crystal & symmetry & observed & theory & formation energy [eV per atom] \\
\hline
K2Mg2InCl7 & I4/mmm & - & r2SCAN+rVV10 & -2.05 \\
Ni2Pd5 & I4/mmm, #139 & - & DFT (r2SCAN) & 0.01 \\
Hf3RhGe3 & C2/m & - & DFT (r2SCAN) & -0.76 \\
YCr(PO4)2 & P-3m1 & - & r2SCAN+U & -2.83 \\
RhAg4Zn5 & P4/mmm & - & DFT (r2SCAN) & -0.14 \\
Ba3PbF8 & I4/mmm, #139 & - & DFT (r2SCAN) & -3.77 \\
Zr2Mn3Ga & R-3m & - & DFT (r2SCAN) & -0.30 \\
La4AuGaO & Cmcm, #63 & - & DFT (r2SCAN) & -1.31 \\
ScNiP2 & P4/nmm, #129 & - & DFT (r2SCAN) & -1.00 \\
Cs3SrIn3I8 & R-3m & - & r2SCAN+rVV10 & -1.26 \\
Mg6Rh5Au & Cmmm, #65 & - & DFT (r2SCAN) & -0.52 \\
C32H28N2S4 & P-1, #2 & - & r2SCAN+rVV10 & 0.02 \\
LiBaLuSe3 & Cmcm, #63 & - & r2SCAN+rVV10 & -2.09 \\
FePt6Zn & P4/mmm, #123 & - & DFT (r2SCAN) & -0.34 \\
rock-salt muriate of potash & Fm-3m, #225 & formation enthalpy -436.5 kJ/mol (298 K) & r2SCAN+rVV10 & -2.29 \\
LaAuSi & I-4m2, #119 & - & DFT (r2SCAN) & -0.90 \\
Na3Th(CO3)4 & R32 & - & DFT (r2SCAN) & -1.95 \\
Zn3GaCr8S16 & R3m, #160 & - & DFT (r2SCAN) & -1.04 \\
C8H14CdCl2N6O2 & P-1, #2 & - & r2SCAN+rVV10 & -0.39 \\
Sc4PtSnO & Cmcm, #63 & - & DFT (r2SCAN) & -1.54 \\
CeZn2Ga2 & I4/mmm, #139 & - & DFT (r2SCAN) & -0.51 \\
Y2Pd3Al & P6_3/mmc, #194 & - & DFT (r2SCAN) & -0.90 \\
K2BaInAs2 & Pmc2_1, #26 & - & r2SCAN+rVV10 & -0.78 \\
CsCoNp2S4 & Cmcm, #63 & - & DFT (r2SCAN) & -1.69 \\
Ra2PbThO6 & R-3, #148 & - & DFT (r2SCAN) & -2.74 \\
AgF & Pmmn & AgF (fluorargyrite): formation enthalpy -48.9 kcal/mol (298 K) & DFT (r2SCAN) & -1.15 \\
CrMnP & Pnma & - & DFT (r2SCAN) & -0.49 \\
V2Pd9Zn & P4/mmm, #123 & - & DFT (r2SCAN) & -0.32 \\
La2MoMnSi2C & Cm, #8 & - & DFT (r2SCAN) & -0.54 \\
TaCo2Rh & P4/mmm & - & DFT (r2SCAN) & -0.26 \\
C26H28Cl2N4O2RuS2 & C2, #5 & - & r2SCAN+rVV10 & -0.10 \\
Zr2TiAgN & P4/mmm & - & DFT (r2SCAN) & -0.85 \\